DFT results

Compound	Space group	Case	Functional	Remark	Result
thallium bismuth diselenide	R-3m	absolute temperature 300 K	r²SCAN+rVV10	-	cubic anharmonicity of the forces at classical thermal amplitudes as a percentage of the harmonic term 24; percentage of the inverse lifetime of heat-carrying phonons due to four-phonon collisions 14; percentage of lattice thermal conductivity from wave-like tunnelling 13
CdZnTeSe	I2$_{1}$2$_{1}$2$_{1}$	-	r²SCAN and r²SCAN+rVV10	signs depend on the cell's orientation	Pockels tensor component r$_{63}$ 3.64 pm/V; Pockels tensor component r$_{41}$ 3.62 pm/V; Pockels tensor component r$_{52}$ 3.60 pm/V
GeP$_{2}$Se$_{6}$	R3	-	r²SCAN+rVV10	-	ω$_{max}$ 471 cm^-1; mean phonon frequency 187 cm^-1; T$_{D}$ derived from the average phonon frequency 359 K; largest gap in the vibrational density of states (VDOS) 104 cm^-1; ZPE 34.8 meV atom⁻¹; constant-volume specific heat capacity at 298 K 0.336 J/g·K
AgMgVO$_{4}$	I-4	-	DFT (r2SCAN)	signs depend on the cell's orientation	piezoelectric coefficient e14 -0.15 C/m²; piezoelectric coefficient e15 0.01 C/m²; piezoelectric coefficient e31 0.13 C/m²; piezoelectric coefficient e36 -0.30 C/m²
PrBO3	Pnma	-	DFT (r2SCAN)	-	rms displacement of Pr along the a axis at 298 K 0.070 Å; rms displacement of Pr along the b axis at 298 K 0.067 Å; square root of the c-axis mean-square displacement (MSD) of Pr at 298 K 0.068 Å; rms displacement of B along the a axis at 298 K 0.076 Å; rms displacement of B along the b axis at 298 K 0.070 Å; square root of the c-axis mean-square displacement (MSD) of B at 298 K 0.074 Å
rhombohedral elemental bismuth	-	-	r²SCAN with spin–orbit coupling	The undoped crystal's own electrons and holes change the coefficient by 10 μV/K or more up to 10¹⁹ per cm³ at 300 K, up to 10²⁰ at 600 K and up to 10²⁰ at 900 K, and the second set's often at heavier doping and lower temperature too. Those values, of which some even have their sign reversed, hang on the overlap, and on giving electrons and holes the same relaxation time. r2SCAN can close a real gap. HSE06 gives these bands no gap	thermopower S (undoped, T = 300 K) -78 μV K⁻¹; thermopower S (undoped, T = 600 K) -33 μV K⁻¹; thermopower S (undoped, T = 900 K) -12 μV K⁻¹
BaZnPb	P6$_{3}$/mmc	-	r²SCAN with spin–orbit coupling	The undoped crystal's own electrons and holes change the coefficient by 10 μV/K or more up to 10²⁰ per cm³ at 300 K, up to 10²⁰ at 600 K and up to 10²¹ at 900 K, and the second set's often at heavier doping and lower temperature too. Those values, of which some even have their sign reversed, hang on the overlap, and on giving electrons and holes the same relaxation time. r2SCAN can close a real gap. HSE06 gives these bands no gap	thermopower S (undoped, T = 300 K) -30 μV K⁻¹; thermopower S (undoped, T = 600 K) -47 μV K⁻¹; thermopower S (undoped, T = 900 K) -53 μV K⁻¹
La4SbTe2Se	P2/m	at 600 K	r²SCAN+rVV10	-	median phonon mean free path for heat conduction 30 nm; median speed of heat-carrying phonons 2.2 km s⁻¹; median τ$_{ph}$ (heat carriers) 12 ps
gallium orthovanadate	Cmcm	absolute temperature 300 K	DFT (r2SCAN)	-	median phonon mean free path for heat conduction 55 nm; median speed of heat-carrying phonons 3.5 km s⁻¹; median τ$_{ph}$ (heat carriers) 13 ps
α-osmium tetraphosphide	-	absolute temperature 600 K	DFT (r2SCAN)	-	frequency ω at which the normalized cumulative κ$_{L}$ of 100 nm grains reaches 50% 93 cm^-1; frequency ω at which the normalized cumulative κ$_{L}$ of 100 nm grains reaches 90% 257 cm^-1
Mn2CoAl	F-43m	-	DFT (r2SCAN)	-	ΔH$_{f}$ -0.29 eV atom⁻¹
Mg$_{2}$Al$_{2}$S$_{5}$	P-3m1	n-type conduction	HSE06 with spin–orbit coupling	-	largest ratio of power factor to scattering time at 300 K 19 ×10¹⁰ W/(m K² s); largest ratio of power factor to scattering time at 600 K 52 ×10¹⁰ W/(m K² s); largest ratio of power factor to scattering time at 900 K 86 ×10¹⁰ W/(m K² s)